DFT results

## C10H10N6O in C2/c
r2SCAN+rVV10 results
volume per atom: 9.2 Å³/atom

## Mg₃Pt intermetallic in P6₃/mmc
r2SCAN results
DOS at the Fermi level (SOC included): 0.42 per eV per atom
binding energy per atom relative to free atoms (SOC included): 3.16 eV/atom